Calculated properties

| Crystal | Symmetry | Method | Result | lab value |
|---|---|---|---|---|
| NiPtCuGa | Pmmm | DFT (r2SCAN) | density 12.63 g/cm³; cohesive energy 4.66 eV/atom; states at Fermi level 0.284 per eV per atom | - |
| orthorhombic Si3N4 | Pnma | DFT (r2SCAN) | density 3.25 g/cm³; cohesive energy 5.98 eV/atom | Si3N4 (phase not stated): density = 3.18 g/cm³ (ceramic, >99% pure); Si3N4 (α, P31c): cohesive energy = 3993.2 kJ/mol, or 5.9124 eV per atom |
| YRhGeH | P4/nmm | DFT (r2SCAN) | density 7.34 g/cm³; energy above competing phases -20 meV/atom; cohesive energy 4.86 eV/atom; states at Fermi level 0.36 per eV per atom | - |
| orthorhombic Na2PdTeSe | Cmc21 | DFT (r2SCAN) | density 4.80 g/cm³; energy above competing phases 37 meV/atom; cohesive energy 3.08 eV/atom | - |
| tetragonal NaAlI4 | I-4 | r2SCAN+rVV10 | density 3.55 g/cm³; energy above competing phases 41 meV/atom; cohesive energy 2.76 eV/atom | - |
| CaTeCl6 | R-3 | r2SCAN+rVV10 | density 2.94 g/cm³; energy above competing phases 55 meV/atom; cohesive energy 3.07 eV/atom | - |
| orthorhombic TiPtAu2 | Pmmn | DFT (r2SCAN) | density 16.27 g/cm³; energy above competing phases 53 meV/atom; cohesive energy 4.81 eV/atom; states at Fermi level 0.52 per eV per atom | - |
| tetragonal RuCu2AlSi | P4mm | DFT (r2SCAN) | density 7.68 g/cm³; energy above competing phases 44 meV/atom; cohesive energy 4.85 eV/atom; states at Fermi level 0.21 per eV per atom | - |
| hexagonal YHgPb | P-62m | DFT (r2SCAN) | density 10.21 g/cm³; energy above competing phases 143 meV/atom; cohesive energy 2.84 eV/atom; states at Fermi level 0.73 per eV per atom | - |
| cubic ScCu2Al | Fm-3m | DFT (r2SCAN) | density 5.66 g/cm³; energy above competing phases -17 meV/atom; cohesive energy 4.29 eV/atom; states at Fermi level 0.37 per eV per atom | - |
| orthorhombic BaHg2O2 | Cmcm | r2SCAN+rVV10 | density 8.87 g/cm³; energy above competing phases 55 meV/atom; cohesive energy 3.26 eV/atom | - |
| La3Si3H2 | Cmcm | r2SCAN+rVV10 | density 5.28 g/cm³; cohesive energy 4.80 eV/atom; states at Fermi level 0.231 per eV per atom | - |
| tetragonal Ba2HfO4 | I4/mmm | r2SCAN+rVV10 | density 7.42 g/cm³; energy above competing phases -8 meV/atom; cohesive energy 6.71 eV/atom | - |
| InTe-I | - | DFT (r2SCAN) | density 6.04 g/cm³; energy above competing phases 93 meV/atom; cohesive energy 2.72 eV/atom | density = 6.29 g/cm³ (tetragonal) |
| SrPt4Ge4 | I4/m | DFT (r2SCAN) | density 10.84 g/cm³; cohesive energy 5.00 eV/atom; states at Fermi level 0.266 per eV per atom | - |
| tetragonal TeSeO4 | P-4 | DFT (r2SCAN) | density 4.74 g/cm³; energy above competing phases 21 meV/atom; cohesive energy 3.57 eV/atom | TeSeO4 (Cc): density = 4.927 g/cm³ (X-ray diffraction) |